LiSnBr3 (R3c, No. 161), Ge on the Sn site (Ge(Sn)), substitution level 1/8
functional: GW (G0W0@r²SCAN)
theoretical widest gap near the Fermi level: 4.700 eV
theoretical gap between filled and empty levels: 4.700 eV

MgMnPd14 (P4/mmm), neutral Pd vacancy (site 4 of 5), 32-atom cell
functional: OFR2
density of states within about 0.4 eV of the Fermi level: 1.235 states/eV per atom
spin polarisation near the Fermi level: 1.78 %
largest spin moment on one atom: 4.048 μB